DFT results

The reaction Ru(EtCp)* + H2 → RuH* + EtCpH on methylated amorphous SiO2 (a model of SiOCH), with 2.8 Si-CH3 and 1.4 OH per nm², carrying the product of O-H* + Ru(EtCp)2 → O-Ru(EtCp)* + EtCpH (surface cell area 1.45 nm², p = 10 Pa) was studied in transition-state theory on optB88-vdW//r2SCAN+rVV10 (remark: not checked against measurements; a lower path may exist; a spin crossing wasn't calculated; one patch of a glass that a learned potential made; the precursor's own reaction is doubtful; the product can fall back, so it assumes a further step that takes 1 s; the slab may have a lower form), where its log10(net TOF / s⁻¹) at 150 °C, without competing reactions equals -26.8, its log10(net TOF / s⁻¹) at 250 °C, without competing reactions equals -23.6, its log10(net TOF / s⁻¹) at 350 °C, without competing reactions equals -19.5 and its log10(net TOF / s⁻¹) at 450 °C, without competing reactions equals -15.6.
The reaction N-H* + SiMe2Cl2 → N-SiMe2Cl* + HCl (SiMe2Cl2 = dichlorodimethylsilane) on a-Si3N4 with an areal density of 4.3 per nm² for NH2 and 4.3 per nm² for NH (surface cell area 1.16 nm², p = 10 Pa) was studied in transition-state theory on rev-vdW-DF2//r2SCAN+rVV10 (remark: this method missed its lab check on sticking probabilities; its edge-sharing tetrahedra may be unusually reactive; one patch of a glass that a learned potential made; other bonds change too; the adsorbed by-product has given its proton to another atom; the slab has a lower form), where its log10(net TOF / s⁻¹) at 150 °C, without competing reactions equals -2.7, its log10(net TOF / s⁻¹) at 250 °C, without competing reactions equals -2.3, its log10(net TOF / s⁻¹) at 350 °C, without competing reactions equals -2.1 and its log10(net TOF / s⁻¹) at 450 °C, without competing reactions equals -1.9.
Within transition-state theory on rev-vdW-DF2//r2SCAN+rVV10, the reaction MoCl5 → MoCl5* (between the inhibitors) at a full inhibitor layer of aniline (bound by aniline → C6H6N* + ½ H2; 4.5 per nm²) on TiN(100) (clean surface) (surface cell area 1.78 nm², p = 10 Pa) (remark: not checked against measurements; from a constrained structure, not a true saddle; its electronic state is in doubt; the adsorbed precursor is ionized, so this holds only at about one per cell; the product can fall back, so it assumes a further step that takes 1 s; the top may be a constrained point on the way into the layer; with estimated vibrations) is found to have a log10(net TOF / s⁻¹) at 250 °C, without competing reactions of -7.7, a log10(net TOF / s⁻¹) at 400 °C, without competing reactions of -7.6 and a log10(net TOF / s⁻¹) at 550 °C, without competing reactions of -9.0.
Within transition-state theory on rev-vdW-DF2//r2SCAN+rVV10, the reaction HfCp(NMe2)3 → C11H22HfN3* + H* (by C-H scission; HfCp(NMe2)3 = (cyclopentadienyl)tris(dimethylamido)hafnium) at a full inhibitor layer of trichloro(propyl)silane (bound by Si(nPr)Cl3 → SiC3H7* + 3 Cl*; 1.3 per nm²), less one molecule per cell, on bare W(110) surface (surface cell area 1.48 nm², p = 10 Pa) (remark: not checked against measurements; an unconfirmed saddle; the inhibitors move aside, over an unknown barrier; with estimated vibrations) is found to have a log10(net TOF / s⁻¹) at 150 °C, without competing reactions of 4.1, a log10(net TOF / s⁻¹) at 250 °C, without competing reactions of 4.1 and a log10(net TOF / s⁻¹) at 350 °C, without competing reactions of 4.0.
Within transition-state theory on ωB97M-V//r2SCAN+rVV10, the reaction O-[C5H13O2Si]* + HfCp2Me2 → O-Hf(C5H5)2Me* + [C5H13O2Si]Me* (HfCp2Me2 = bis(cyclopentadienyl)dimethylhafnium) at a full inhibitor layer of trimethoxy(propyl)silane (bound by Si(nPr)(OMe)3 + H* → SiC5H13O2* + CH4O; 2.5 per nm²), less one molecule per cell, on OH-terminated amorphous HfO2 (6.7 OH nm⁻²) (surface cell area 1.19 nm², p = 10 Pa) (remark: not checked against measurements; an unconfirmed saddle; one patch of a glass that a learned potential made; the product can fall back, so it assumes a further step that takes 1 s; with estimated vibrations) is found to have a log10(net TOF / s⁻¹) at 150 °C, without competing reactions of -14.7, a log10(net TOF / s⁻¹) at 250 °C, without competing reactions of -12.3 and a log10(net TOF / s⁻¹) at 350 °C, without competing reactions of -12.0.
Within transition-state theory on r2SCAN+rVV10, the reaction Si(nPr)(OMe)3 → C6H15O3Si* + H* (by C-H scission; Si(nPr)(OMe)3 = trimethoxy(propyl)silane) on bare Ru(0001) surface (surface cell area 1.01 nm², p = 10 Pa) (remark: this method missed its lab check on sticking probabilities; assumes that the H is carried off; with estimated vibrations) is found to have a log10(net TOF / s⁻¹) at 150 °C, without competing reactions of 4.3, a log10(net TOF / s⁻¹) at 250 °C, without competing reactions of 4.3, a log10(net TOF / s⁻¹) at 350 °C, without competing reactions of 4.2 and a log10(net TOF / s⁻¹) at 450 °C, without competing reactions of 4.1.
The reaction [C4H9S]* + Mo(CO)6 → [C4H9S]Mo(CO)5* + CO at a full inhibitor layer of butanethiol (bound by BuSH → C4H9S* + ½ H2; 5.9 per nm²), less one molecule per cell, on bare Mo(110) (1.54 nm² cell, gas at 10 Pa) was studied in transition-state theory on optB88-vdW//r2SCAN+rVV10 (remark: not checked against measurements; from a constrained structure, not a true saddle; the final products' energy is unknown; with estimated vibrations), where its log10(net TOF / s⁻¹) at 150 °C, without competing reactions equals -27.5, its log10(net TOF / s⁻¹) at 250 °C, without competing reactions equals -22.9 and its log10(net TOF / s⁻¹) at 350 °C, without competing reactions equals -19.8.
Within transition-state theory on optB88-vdW//r2SCAN+rVV10, the reaction W(CO)6 → W(CO)5* + CO at a full inhibitor layer of aniline (bound by aniline + OH* → C6H6N* + H2O; 4.5 per nm²) on OH-terminated amorphous Al2O3 (7.2 OH nm⁻²) (surface cell area 1.11 nm², p = 10 Pa) (remark: not checked against measurements; from a constrained structure, not a true saddle; one patch of a glass that a learned potential made; the final products' energy is unknown; the slab has a lower form; with estimated vibrations) is found to have a log10(net TOF / s⁻¹) at 150 °C, without competing reactions of -82.7, a log10(net TOF / s⁻¹) at 250 °C, without competing reactions of -67.0 and a log10(net TOF / s⁻¹) at 350 °C, without competing reactions of -56.4.
Within transition-state theory on HSE06-D3(BJ)//r2SCAN+rVV10, the reaction O-H* + Ru(EtCp)2 → O-Ru(EtCp)* + EtCpH (Ru(EtCp)2 = bis(ethylcyclopentadienyl)ruthenium) at a full inhibitor layer of butanethiol (bound by BuSH + OH* → C4H9S* + H2O; 5.2 per nm²) on OH-terminated amorphous InGaZnO4 (6.9 OH nm⁻²) (surface cell area 1.16 nm², p = 10 Pa) (remark: not checked against measurements; from a constrained structure, not a true saddle; one patch of a glass that a learned potential made; the final products' energy is unknown; the slab has a lower form; with estimated vibrations) is found to have a log10(net TOF / s⁻¹) at 150 °C, without competing reactions of -73.7, a log10(net TOF / s⁻¹) at 250 °C, without competing reactions of -59.9 and a log10(net TOF / s⁻¹) at 350 °C, without competing reactions of -50.6.
Within transition-state theory on ωB97M-V//r2SCAN+rVV10, the reaction O-H* + MoO2Cl2 → O-MoO2Cl* + HCl at a full inhibitor layer of butanethiol (bound by BuSH + OH* → C4H9S* + H2O; 2.7 per nm²) on OH-terminated amorphous TiO2 (4.1 OH nm⁻²) (surface cell area 1.46 nm², p = 10 Pa) (remark: not checked against measurements; an unconfirmed saddle; one patch of a glass that a learned potential made; other bonds change too; the separated products may be too high; with estimated vibrations) is found to have a log10(net TOF / s⁻¹) at 250 °C, without competing reactions of 4.1, a log10(net TOF / s⁻¹) at 400 °C, without competing reactions of 3.5 and a log10(net TOF / s⁻¹) at 550 °C, without competing reactions of 2.8.
The reaction O-H* + Hf(NO3)4 → O-Hf(NO3)3* + HNO3 on amorphous WO3 with 4.1 OH per nm² (a model of tungsten's native oxide) (1.46 nm² cell, gas at 10 Pa) was studied in transition-state theory on rev-vdW-DF2//r2SCAN+rVV10 (remark: this method missed its lab check on sticking probabilities; a higher saddle may lie on the way; an upper limit; no saddle was found; one patch of a glass that a learned potential made; the path is probably at a poor site), where its log10(net TOF / s⁻¹) at 150 °C, without competing reactions equals 4.1, its log10(net TOF / s⁻¹) at 250 °C, without competing reactions equals 4.0, its log10(net TOF / s⁻¹) at 350 °C, without competing reactions equals 3.7 and its log10(net TOF / s⁻¹) at 450 °C, without competing reactions equals 3.1.
The reaction O-H* + MoF6 → O-MoF5* + HF on amorphous Si2N2O with 1.7 NH2, 3.4 OH and 3.4 NH per nm² (1.18 nm² cell, gas at 10 Pa) was studied in transition-state theory on optB88-vdW//r2SCAN+rVV10 (remark: r2SCAN+rVV10 missed its lab check on sticking probabilities; includes a surface proton's move; its edge-sharing tetrahedra may be unusually reactive; one patch of a glass that a learned potential made; the slab has a lower form), where its log10(net TOF / s⁻¹) at 150 °C, without competing reactions equals 3.4, its log10(net TOF / s⁻¹) at 250 °C, without competing reactions equals 2.5, its log10(net TOF / s⁻¹) at 350 °C, without competing reactions equals 1.9 and its log10(net TOF / s⁻¹) at 450 °C, without competing reactions equals 1.4.